Computed values

## amorphous SiO<sub>2</sub> with 4.1×10¹⁴ OH/cm², reaction O-H* + ZnEt2 → O-ZnEt* + C2H6 (ZnEt2 = diethylzinc) at a full inhibitor layer of (dimethylamino)trimethylsilane (bound by SiMe3(NMe2) + H* → SiC3H9* + C2H7N; 2.8 per nm²), less one molecule per cell,, in-plane cell area 1.45 nm²
r2SCAN+rVV10 results
remark: one patch of a glass that a learned potential made; the slab has a lower form
r‡(H–C) for the reacting atoms: 1.44 Å
r‡(Zn–O) for the reacting atoms: 2.12 Å
r‡(O–H) for the reacting atoms: 1.23 Å
r‡(Zn–C) for the reacting atoms: 2.12 Å